Calculated properties

ωB97M-V//ωB97X-D3(BJ) run on gaseous SiF(OMe)2, name: fluorodimethoxosilicon finished: energy change of the cation on relaxation from the neutral geometry = -1.59 eV, change in anion energy upon geometry optimization from the neutral structure = -0.88 eV